Simulation summary

Crystal & Case & Functional & Remark & Result \\
\hline
IrAl(110) surface (CsCl prototype) with one tantalum adatom per simulation cell & 101 Å² surface cell & r²SCAN & - & average Al-Ta bonding distance, added atoms to substrate atoms 2.81 angstrom; average Ir-Ta bonding distance, added atoms to substrate atoms 2.38 angstrom \\
Al-terminated CsCl-type NiAl(100) under a thin melt-quenched Ta layer & layer of 26 atoms per nm², mean of 2 samples, 131 Å² surface cell & r²SCAN & a learned potential made the layer & average Al-Ta bonding distance, added atoms to substrate atoms 2.90 angstrom \\